[r²SCAN] BaPd2Ge (11-20) [R-3m], thickness t = 6.5 Å: density of states within about 0.2 eV of the Fermi energy = 0.593 states/eV per atom